Cs3HSe (space group Pmmn) was studied in r2SCAN+rVV10, where its electron band mass equals 0.99 m₀.
Within r2SCAN+rVV10, K2PbHgBr6 (space group R3) is found to have an average QTAIM charge of K of 0.86 e, an average QTAIM charge of Pb of 1.19 e, an average QTAIM charge of Hg of 0.79 e and an average QTAIM charge of Br of -0.62 e.
Within r2SCAN+rVV10, Cs2Nb3O5Cl7 (space group C2/c) is found to have a single-crystal elastic constant C46 of -5.1 GPa.
insoluble anhydrite (CaSO4) was studied in DFT-r2SCAN, where its bulk modulus divided by modulus of rigidity equals 2.04, its longitudinal sound velocity vL equals 6.19 km s⁻¹, its transverse elastic wave velocity vt equals 3.37 km s⁻¹, its mean acoustic wave velocity equals 3.76 km s⁻¹, its Debye temperature equals 479 K and its amorphous limit of the lattice thermal conductivity equals 1.3 W m-1 K-1. In the lab, it shows a longitudinal speed of sound of 6.15 km/s (anhydrite) and a transverse speed of sound of 3.37 km/s (anhydrite).
Fe5Ni6Rh (space group Cmmm) was studied in DFT-r2SCAN, where its EFG tensor eigenvalue Vzz for Rh equals 2.05 ×10²¹ V/m² and its η of the EFG at Rh equals 0.62.
C14H13NO (space group Pc) was studied in r2SCAN+rVV10, where its m*h,b equals 6.1 m₀ and its valence-band hole effective mass at an angle of 12° to the reciprocal axis a* equals 6.7 m₀.
K2AgCuF6 (space group Fm-3m) was studied in DFT-r2SCAN, where its band gap pressure coefficient equals -25.8 meV/GPa, its calculated change in band gap per unit volumetric strain equals 1.71 eV, its calculated direct band gap deformation potential ∂Eg,dir/∂ln V equals 1.63 eV, its slope of ln(magnetic moment) vs. ln(volume) equals 0.71 and its B equals 66.5 GPa.
RbKPuO4 (space group Cmcm) was studied in DFT-r2SCAN, where its hole mass along the a-axis equals 3.7 m₀ and its m*h,∥c equals 6.9 m₀.
Ta7Se12 (space group C2/m) was studied in r2SCAN+rVV10, where its mean atomic volume equals 21.1 A^3/atom.
Within r2SCAN+rVV10 shifted to the HSE06 gap, PaI4 (space group C2/c) is found to have a long-wavelength refractive index of 2.02, a high-frequency dielectric constant of 4.07, a real part of the complex refractive index at 589 nm of 2.08, a double refraction at long wavelengths of 0.061, an optical anisotropy Δn (589 nm) of 0.070 and a Vd of 21.
Within DFT-r2SCAN, Mg2Pd5Al (space group Pbam) is found to have an EFG tensor eigenvalue Vzz for Mg of 0.24 ×10²¹ V/m², a η of the EFG at Mg of 0.38, a modulus of the magnesium nuclear quadrupole coupling e²Qq/h of 1.16 MHz, a frequency of the uppermost Mg NQR line of 0.337 MHz, an EFG tensor eigenvalue Vzz for Al of 1.41 ×10²¹ V/m² and a η of the EFG at Al of 0.19.
Within DFT-r2SCAN, YCu3P2 (space group C2/m) is found to have a ρλ along the worst axis of 53.2 ×10⁻¹⁶ Ω m².
Within DFT-r2SCAN, VSi (space group P213) is found to have a D(EF) of 0.42 per eV per atom.
Sr2AuZn7 (space group P-4m2) was studied in DFT-r2SCAN, where its E_form equals -0.30 eV per atom.
Sc3Cu2In (space group P4/mmm) was studied in DFT-r2SCAN, where its lightness (L*) equals 73, its CIELAB a* equals 0.00, its CIELAB b* (+ yellow, − blue) equals 5 and its colour coordinate C* (CIELAB) equals 5.
Zr6TiPd (space group I4/mmm) was studied in DFT-r2SCAN, where its modulus of the palladium nuclear quadrupole coupling e²Qq/h equals 61.0 MHz and its frequency of the uppermost Pd NQR line equals 18.3 MHz.
CsK4Cu3F12 (space group Im-3) was studied in DFT-r2SCAN, where its D(EF) equals 0.75 per eV per atom.
Within r2SCAN+rVV10, TlHg3Se2 (space group C2/m) is found to have a mean atomic volume of 27.5 A^3/atom.
Within r2SCAN+rVV10, C18H12N2O2 (space group P-1) is found to have a mean C Bader volume of 10.0 Å³, a mean H Bader volume of 5.9 Å³, a mean O Bader volume of 16.6 Å³ and a mean N Bader volume of 12.9 Å³.
Ti4VCo3 (space group Pmmm) was studied in DFT-r2SCAN, where its average interband dielectric loss factor ε″ over the 800–2500 nm band equals 29.
MnPd4Te (space group C2/m) was studied in DFT-r2SCAN, where its average QTAIM charge of Mn equals 0.95 e, its average QTAIM charge of Pd equals -0.29 e and its average QTAIM charge of Te equals 0.21 e.
La2NiCoO6 (space group P21/c) was studied in DFT-HSE06, where its calculated Eg (direct) equals 1.92 eV.
La6AgIn (space group I4/mmm) was studied in DFT-r2SCAN, where its average QTAIM charge of La equals 0.44 e, its average QTAIM charge of Ag equals -1.23 e and its average QTAIM charge of In equals -1.43 e.
Within DFT-r2SCAN, Cu6Zn6Sn (space group Immm) is found to have a PDOS(EF) of copper 3d orbitals per eV per atom of Cu of 0.055, a PDOS(EF) of zinc 3d orbitals per eV per atom of Zn of 0.005, a PDOS(EF) of tin 5s orbitals per eV per atom of Sn of 0.12 and a PDOS(EF) of tin 5p orbitals per eV per atom of Sn of 0.28.